| crystal | space group | case | method | remark | result |
|---|---|---|---|---|---|
| wurtzite aluminum nitride | #186 | Si_Al–V_Al complex, charge +1, spin 3/2, about C1 symmetry, nucleus: N with 3 Al at 1.87 to 1.89 Å, with the most spin | HSE06 hybrid DFT | the ground state is unsure | isotropic part of the nitrogen-14 hyperfine tensor 9.20 MHz; ¹⁴N dipolar HFCC A_dip (A∥ = A_iso + 2A_dip) 12.5 MHz; ¹⁴N nuclear quadrupole coupling constant 5.64 MHz; nuclear quadrupole coupling asymmetry η 0.02; Voronoi spin population of the atom 0.844 electrons; s-orbital spin population in the atom's PAW sphere 0.020 electrons |
| sinoite (disilicon dinitride oxide) | - | B_Si–O_N complex, charge +1, spin 1/2, about C1 symmetry, nucleus: N with 3 Si at 1.70 to 1.75 Å, 2.72 Å from the atom with the most spin | PBEsol on HSE06 geometries | - | isotropic part of the nitrogen-14 hyperfine tensor 4.04 MHz; ¹⁴N dipolar HFCC A_dip (A∥ = A_iso + 2A_dip) 3.03 MHz; ¹⁴N nuclear quadrupole coupling constant -1.64 MHz; Voronoi spin population of the atom 0.060 electrons |
| h-BN | P63/mmc | C on B's site next to N on B's site, at the measured lattice, charge 0, spin 1/2, about C1 symmetry, nucleus: N with 1 N at 1.40 Å and 2 B at 1.43 to 1.47 Å, 1.4 Å from the atom with the most spin | PBEsol on HSE06 geometries | - | isotropic part of the nitrogen-14 hyperfine tensor -3.60 MHz; ¹⁴N dipolar HFCC A_dip (A∥ = A_iso + 2A_dip) 2.63 MHz; ¹⁴N nuclear quadrupole coupling constant 3.50 MHz; Voronoi spin population of the atom 0.050 electrons |
| hexagonal gallium(III) nitride | - | Fe_Ga–Nᵢ complex, charge +1, spin 5/2, about C1 symmetry, nucleus: N with 1 N at 1.25 Å, 2 Ga at 2.01 to 2.09 Å and 1 Fe at 2.03 Å, part of the defect, 2.03 Å from the atom with the most spin | HSE06 hybrid DFT | a state with opposed spins is lower; not HSE06's ground state | isotropic part of the nitrogen-14 hyperfine tensor 2.33 MHz; ¹⁴N dipolar HFCC A_dip (A∥ = A_iso + 2A_dip) 3.84 MHz; ¹⁴N nuclear quadrupole coupling constant -1.11 MHz; nuclear quadrupole coupling asymmetry η 0.80; Voronoi spin population of the atom 0.112 electrons; s-orbital spin population in the atom's PAW sphere 0.004 electrons |